We ran r2SCAN on a learned potential's geometries on one additional F atom incorporated in an amorphous Ta4N matrix (averaged over cells) (remark: a learned potential made the glass) and found that its mean jump distance along the easiest infinite diffusion path is 1.6 Å. We ran r2SCAN on a learned potential's geometries on one additional S atom incorporated in an amorphous Ti42Si8N50 matrix (averaged over cells) (remark: a learned potential made the glass) and found that its mean jump distance along the easiest infinite diffusion path is 1.5 Å.